Relaxed structures from a DFT study of interstitial B at the coincidence interface of C54 TiSi2(001) with N-terminated wurtzite AlN(000-1)

They can include metastable forms and reference structures, such as a clean host or a free molecule. Learned potentials proposed many of the starting structures, and made any amorphous part.

A slab (Al36BN36Si54Ti27, net moment 5 μB), relaxed in r2SCAN with the first 30 atoms held:
154
Lattice="9.5153 0 0 4.7153 8.2648 0 0 0 36.82" pbc="T T F"
N 11.582 5.033 13.535
N 3.676 2.253 13.556
N 5.257 5.02 13.551
N 8.428 5.037 13.63
N 9.986 7.765 13.648
N 6.824 7.767 13.685
N 6.841 2.275 13.767
N 10.032 2.282 13.76
N 13.161 7.754 13.779
Al 3.707 0.455 14.214
Al 2.186 3.245 14.186
Al 5.184 3.232 14.203
Al 3.673 5.826 14.19
Al 6.824 5.908 14.205
Al 10.04 5.924 14.163
Al 0.548 0.425 14.349
Al 6.831 0.414 14.312
Al 8.44 3.239 14.296
Si 3.765 4.089 16.39
Si 3.748 1.201 16.672
Si 6.241 5.48 16.676
Si 10.752 5.456 16.682
Si 6.358 0.007 16.789
Ti 6.246 2.646 16.754
Ti 10.914 2.659 16.809
Si 8.569 3.918 16.786
Ti 8.534 6.824 16.816
Ti 13.298 6.858 16.801
Si 6.066 8.249 16.817
Si 8.641 1.272 16.925
N 3.696 0.433 6.527
N 8.441 3.187 6.498
N 3.668 5.942 6.544
N 0.526 0.437 6.555
N 6.869 0.432 6.554
N 2.096 3.186 6.564
N 5.265 3.186 6.575
N 6.841 5.942 6.559
N 10.014 5.939 6.577
Al 3.641 2.226 6.864
Al 6.913 2.297 6.879
Al 10.009 2.323 6.857
Al 8.399 4.97 6.865
Al 11.655 5.004 6.867
Al 5.23 5.068 6.871
Al 13.172 7.72 6.881
Al 6.877 7.778 6.863
Al 9.947 7.81 6.881
N 6.842 2.248 8.828
N 10.021 2.239 8.832
N 3.699 2.28 8.841
N 5.269 4.998 8.84
N 8.434 5.029 8.834
N 11.573 5.026 8.845
N 6.791 7.781 8.829
N 10.029 7.77 8.829
N 13.168 7.815 8.828
Al 3.691 0.428 9.23
Al 2.085 3.178 9.248
Al 3.665 5.951 9.218
Al 0.516 0.438 9.348
Al 6.874 0.435 9.344
Al 5.275 3.176 9.316
Al 8.442 3.177 9.264
Al 6.841 5.947 9.276
Al 10.006 5.944 9.311
N 3.693 0.416 11.195
N 2.083 3.177 11.204
N 5.286 3.175 11.234
N 3.671 5.963 11.187
N 6.847 5.952 11.213
N 10 5.952 11.223
N 0.515 0.434 11.293
N 6.877 0.437 11.289
N 8.438 3.177 11.252
Al 11.599 5.025 11.628
Al 3.678 2.255 11.652
Al 5.258 5.029 11.651
Al 8.423 5.026 11.695
Al 6.833 7.773 11.734
Al 9.986 7.777 11.714
Al 6.856 2.273 11.765
Al 10.033 2.275 11.755
Al 13.173 7.762 11.775
Si 4.94 3.345 18.818
Ti 12.133 4.734 18.783
Ti 5.009 0.599 18.871
Si 2.696 1.998 18.877
Si 7.397 1.992 18.927
Si 9.737 3.334 18.931
Ti 7.375 4.737 18.891
Si 5.033 6.124 18.874
Si 9.793 6.128 18.887
Si 7.313 7.481 18.911
Si 12.084 7.475 18.919
Ti 9.779 0.598 19.03
Ti 2.629 0.613 21.04
Si 5.054 2.013 21.001
Si 2.579 3.358 20.994
Ti 5.005 4.717 21.014
Ti 9.744 4.748 21.039
Si 7.4 6.129 21.043
Si 12.164 6.096 21.003
Si 9.705 7.48 21.025
Ti 7.408 0.591 21.052
Si 9.794 2.019 21.093
Si 7.348 3.341 21.052
Si 4.958 7.431 21.078
Ti 3.814 2.67 23.128
Si 3.777 5.411 23.139
Ti 10.937 6.797 23.147
Si 8.584 8.191 23.146
Si 1.415 1.261 23.201
Si 6.166 1.279 23.151
Ti 8.57 2.673 23.205
Si 6.219 4.074 23.186
Si 10.975 4.055 23.15
Si 8.52 5.414 23.171
Ti 6.182 6.796 23.189
Si 13.35 8.184 23.177
Si 3.796 1.264 25.246
Si 3.842 4.073 25.244
Si 8.615 1.247 25.323
Ti 6.199 2.654 25.308
Ti 10.954 2.682 25.312
Si 8.539 4.089 25.324
Si 10.913 5.412 25.261
Ti 8.515 6.817 25.301
Ti 13.35 6.781 25.3
Si 10.953 8.19 25.261
Si 6.135 5.419 25.37
Si 6.215 8.178 25.373
Ti 5.082 0.697 27.418
Si 2.745 1.94 27.403
Si 7.492 1.935 27.444
Si 4.893 3.396 27.401
Si 9.661 3.401 27.445
Ti 12.071 4.639 27.418
Si 9.72 6.123 27.353
Si 12.147 7.477 27.353
Si 4.853 5.894 27.54
Si 7.501 7.705 27.543
Ti 9.834 0.653 27.562
Ti 7.319 4.683 27.561
B 6.175 6.8 28.842
Si 1.532 2.654 29.294
Si 6.105 2.683 29.293
Si 12.327 6.163 29.372
Si 9.54 7.439 29.372
Ti 7.148 0.384 29.518
Ti 10.003 4.952 29.518
Ti 8.576 2.666 29.672
Si 7.696 5.852 29.872
Si 4.656 7.749 29.872

A slab (Al36N36Si54Ti27, net moment 5 μB), relaxed in r2SCAN with the first 30 atoms held:
153
Lattice="9.5153 0 0 4.7153 8.2648 0 0 0 36.82" pbc="T T F"
N 11.582 5.033 13.535
N 3.676 2.253 13.556
N 5.257 5.02 13.551
N 8.428 5.037 13.63
N 9.986 7.765 13.648
N 6.824 7.767 13.685
N 6.841 2.275 13.767
N 10.032 2.282 13.76
N 13.161 7.754 13.779
Al 3.707 0.455 14.214
Al 2.186 3.245 14.186
Al 5.184 3.232 14.203
Al 3.673 5.826 14.19
Al 6.824 5.908 14.205
Al 10.04 5.924 14.163
Al 0.548 0.425 14.349
Al 6.831 0.414 14.312
Al 8.44 3.239 14.296
Si 3.765 4.089 16.39
Si 3.748 1.201 16.672
Si 6.241 5.48 16.676
Si 10.752 5.456 16.682
Si 6.358 0.007 16.789
Ti 6.246 2.646 16.754
Ti 10.914 2.659 16.809
Si 8.569 3.918 16.786
Ti 8.534 6.824 16.816
Ti 13.298 6.858 16.801
Si 6.066 8.249 16.817
Si 8.641 1.272 16.925
N 3.696 0.433 6.528
N 8.441 3.187 6.498
N 3.668 5.942 6.546
N 0.526 0.437 6.554
N 6.869 0.432 6.554
N 2.096 3.186 6.565
N 5.265 3.186 6.574
N 6.841 5.941 6.56
N 10.013 5.939 6.576
Al 3.642 2.225 6.864
Al 6.913 2.297 6.879
Al 10.008 2.322 6.858
Al 8.397 4.971 6.864
Al 11.654 5.004 6.868
Al 5.232 5.069 6.871
Al 13.172 7.72 6.881
Al 6.877 7.775 6.862
Al 9.947 7.81 6.881
N 6.842 2.248 8.828
N 10.02 2.239 8.833
N 3.699 2.281 8.841
N 5.268 4.997 8.841
N 8.435 5.028 8.834
N 11.573 5.025 8.845
N 6.79 7.782 8.829
N 10.029 7.77 8.83
N 13.168 7.815 8.829
Al 3.69 0.428 9.23
Al 2.085 3.178 9.249
Al 3.665 5.951 9.217
Al 0.516 0.438 9.348
Al 6.874 0.435 9.344
Al 5.275 3.176 9.317
Al 8.442 3.177 9.264
Al 6.841 5.947 9.273
Al 10.006 5.944 9.311
N 3.693 0.416 11.195
N 2.082 3.177 11.204
N 5.286 3.175 11.235
N 3.671 5.964 11.187
N 6.847 5.952 11.212
N 10 5.952 11.223
N 0.515 0.434 11.294
N 6.877 0.437 11.289
N 8.437 3.177 11.252
Al 11.599 5.025 11.628
Al 3.678 2.254 11.652
Al 5.258 5.029 11.651
Al 8.423 5.027 11.695
Al 6.833 7.773 11.734
Al 9.986 7.777 11.714
Al 6.856 2.273 11.765
Al 10.032 2.275 11.756
Al 13.173 7.762 11.775
Si 4.941 3.347 18.816
Ti 12.133 4.733 18.782
Ti 5.009 0.6 18.871
Si 2.696 1.998 18.875
Si 7.398 1.992 18.926
Si 9.736 3.334 18.93
Ti 7.374 4.737 18.894
Si 5.033 6.124 18.872
Si 9.793 6.128 18.887
Si 7.314 7.48 18.909
Si 12.085 7.476 18.918
Ti 9.78 0.598 19.031
Ti 2.627 0.613 21.035
Si 5.051 2.015 21
Si 2.581 3.357 20.993
Ti 5.007 4.718 21.01
Ti 9.745 4.747 21.038
Si 7.398 6.13 21.049
Si 12.166 6.095 21
Si 9.703 7.481 21.021
Ti 7.406 0.593 21.05
Si 9.795 2.016 21.095
Si 7.345 3.343 21.055
Si 4.958 7.431 21.084
Ti 3.814 2.671 23.132
Si 3.781 5.409 23.135
Ti 10.936 6.798 23.135
Si 8.579 8.193 23.143
Si 1.418 1.26 23.203
Si 6.165 1.284 23.151
Ti 8.569 2.673 23.202
Si 6.213 4.076 23.189
Si 10.975 4.05 23.15
Si 8.527 5.414 23.168
Ti 6.182 6.797 23.206
Si 13.343 8.187 23.175
Si 3.795 1.255 25.249
Si 3.842 4.082 25.246
Si 10.899 5.416 25.246
Si 10.965 8.186 25.246
Si 8.616 1.253 25.323
Ti 6.187 2.657 25.315
Ti 10.964 2.68 25.318
Si 8.535 4.083 25.323
Ti 8.53 6.821 25.287
Ti 13.334 6.778 25.287
Si 6.145 5.41 25.385
Si 6.201 8.188 25.39
Ti 5.108 0.702 27.39
Si 2.756 1.923 27.426
Si 7.489 1.906 27.443
Si 4.878 3.414 27.424
Si 9.662 3.432 27.442
Ti 12.042 4.635 27.388
Si 9.728 6.17 27.362
Si 12.139 7.432 27.364
Ti 9.795 0.688 27.56
Ti 7.355 4.651 27.557
Si 4.87 5.942 27.563
Si 7.48 7.657 27.567
Si 6.1 2.624 29.287
Si 11.048 2.713 29.287
Si 12.467 6.096 29.428
Si 9.403 7.507 29.429
Ti 7.149 0.323 29.52
Ti 10.005 5.015 29.519
Si 5.043 7.327 29.549
Ti 8.574 2.673 29.637
Si 7.318 6.268 29.552
